Calculated properties

We ran LDA on Ga incorporated on the Sn sublattice (Ga$_\text{Sn}$) (next to 2 S and 4 Se) in SnHfSSe$_{3}$ (P2/m, #10) (1 in 4) (remark: doubtful: it includes the strain energy of another functional's geometry) and found that its energy of substitution is 0.15 eV.
We ran rVV10 on Se incorporated on the Te sublattice (Se$_\text{Te}$) (6-fold site) in Sn$_{2}$Sb$_{2}$STe$_{4}$ (P$\bar{3}$m1, #164) (1 in 16) and found that its energy of substitution is -0.28 eV.
When Hg incorporated on the Ag sublattice (Hg$_\text{Ag}$) in AgLa$_{2}$P$_{2}$O (C2/m, #12) (1 in 6) is calculated with PET-OMAD-S (machine-learned potential), the energy of substitution is 0.57 eV.
We ran LDA on germanium on the mercury site (Ge_Hg) in tetragonal SnHgCu2Te4 (I-42m) (1 in 4) (remark: doubtful: it includes the strain energy of another functional's geometry) and found that its energy of substitution is 0.86 eV.
When Ir incorporated on the Co sublattice (Ir$_\text{Co}$) (next to 8 Fe and 4 Pt) in intermetallic Fe$_{6}$Co$_{3}$Pt$_{4}$Ni$_{3}$ (Cmmm, #65) (1 in 6) is calculated with SevenNet-l3i5 (machine-learned potential), the energy of substitution is 0.17 eV.
We ran MS0 on Zr substituting for V (next to 4 Al, 1 Mn and 9 V) in V4MnAl (P4/mmm) (1 in 16) (remark: doubtful: it includes the strain energy of another functional's geometry) and found that its energy of substitution is 0.39 eV.
When Se substituting for Cl (next to 2 Cd and 2 Sr) in SrPbCdO2Cl2 (Cm) (1 in 8) is calculated with r2SCAN, the energy of substitution is 2.67 eV.
When Nb incorporated on the Y sublattice (Nb$_\text{Y}$) in tetragonal yttrium dicarbide (I4/mmm, #139) (1 in 8) is calculated with r2SCAN+D3(BJ), the energy of substitution is 2.76 eV.